PET-OMAD-S (machine-learned potential) gives GaAl2P3 (Cc) an E_f of -0.51 eV per atom.